Simulation summary

formula, symmetry, system, functional, remark, result
AlGaN2, "P3m1, trigonal", "point defect Pb_Ga (site 1 of 2), doped with 25% lead", PBE+D3, doubtful, M_tot per cell 0.062 μB; maximum site-projected spin moment 0.022 μB
CoScLiH5, "P4/nmm, tetragonal", "point defect Ti_Sc, on 1 of 4 sublattice sites", r²SCAN, doubtful, M_tot per cell 1 μB
SnAl2Cd3O8, "Cm, monoclinic", "point defect V_Al (q = 0) (site 2 of 2), 28-atom supercell", PBEsol+D3(BJ), -, M_tot per cell 3 μB; maximum site-projected spin moment 0.444 μB
stishovite (SiO2), "P42/mnm, tetragonal", "point defect V_Si (q = 0), 48-atom supercell", PBEsol+D3(BJ), "doubtful: the moment doesn't fit the electron count, so bands are partly filled on this k-mesh", M_tot per cell 2.967 μB; maximum site-projected spin moment 0.252 μB
HfZr3O8, P1, "neutral Zr vacancy (site 3 of 3), 36-atom cell", vdW-DF-C09, -, M_tot per cell 4 μB; maximum site-projected spin moment 0.698 μB
In3AlO6, "R3, rhombohedral", "point defect V_In (q = 0) (site 3 of 3), 40-atom supercell", PBE, -, M_tot per cell 2.998 μB; maximum site-projected spin moment 0.399 μB
CdZnSSe, P3m1, "Ga substituting for Zn, 1 in 9", PBE+D3(BJ), doubtful, M_tot per cell 0.500 μB; maximum site-projected spin moment 0.106 μB
TiHfPb2O6, "Amm2, orthorhombic", "point defect Nb_Hf, on 1 of 4 sublattice sites", PBE, doubtful, M_tot per cell 0.327 μB; maximum site-projected spin moment 0.076 μB
Li4NaF5, I4/mmm, "Cd substituting for Li (site 1 of 2), 1 in 20", r²SCAN, -, M_tot per cell 1 μB; maximum site-projected spin moment 0.144 μB
AlBi2ScO6, "R3, rhombohedral", "point defect Cd_Bi (site 1 of 2), doped with 25% cadmium", PBE, "doubtful: a missing or small moment may come from starting with too little spin, or none", M_tot per cell 0.000 μB; maximum site-projected spin moment 0.000 μB
SnGeO4, "Cmmm, orthorhombic", "point defect F_i (q = 0), 24-atom supercell", PBE, -, M_tot per cell 1 μB; maximum site-projected spin moment 0.429 μB
ScInGa2O6, R3, "Hg substituting for In, 1 in 4", RPBE, -, M_tot per cell 0.998 μB; maximum site-projected spin moment 0.143 μB